ErAs on a CdSe(10-10) substrate | r2SCAN | interfacial energy: -0.581 J m-2
Al on a Si(100) substrate | r2SCAN | interfacial energy: 1.01 J m-2